First-principles data

unpassivated InP(110) surface, etch step COF2(g) → COF (on 1 P) + F (on 1 In) (COF2 breaking its C-F bond), 1.47 nm² surface cell | r2SCAN+rVV10 (remark: the saddle covers only a later part of the step) | F-C separation at the saddle point (bond broken in the reaction): 1.64 angstrom | ω_imag at the TS, lower bound on its absolute value: 142 cm^-1
monoclinic ZrO2 (001) surface without adsorbates, etch step CH3F(g) → CH3 (on 1 O) + F (on 2 Zr) (CH3F breaking its C-F bond), 1.07 nm² surface cell | r2SCAN+rVV10 (remark: the surface is metastable, as it has a lower form) | scissile F–C bond length in the transition structure: 2.01 angstrom | lower bound on the wavenumber of the unstable (imaginary) mode at the TS: 529 cm^-1